DFT-HSE06 gives the PdZn5 (010) surface (space group #65) (17.3 Å film) an average DOS within approximately ±0.2 eV of the Fermi level of 0.237 states/eV per atom. DFT-HSE06 predicts that the In2VO5 (001) surface (space group #63) (15.4 Å film) has an electron affinity (EA) of 4.76 eV.